Calculated properties

r²SCAN run on ZrAu2 (I4/mmm) finished: nearest neighbours (Au–Au) = 2.91 Å, nearest neighbours (Zr–Au) = 2.93 Å